Computed values

We ran r2SCAN+rVV10 on r2SCAN geometries on the recoil ejection of SiCl from the surface of clean Si(100)-p(2×2) buckled-dimer surface after addition of 3.4 Cl atoms per nm² (whole SiCl group kicked along the outward surface normal, 3 Si–Si bonds to the surface, group's Si atom 1.94 Å below the topmost atom, 1.18 nm² cell, 0 K) (remark: the same calculation in r2SCAN missed its lab check on differences between elements' cohesive energies) and found that its ΔE for removal of neutral SiCl to infinity (all atoms frozen) is 6.28 eV.